At the r2SCAN level, TaVH4 in I41/amd shows a formation energy from the elements of -0.20 eV/atom.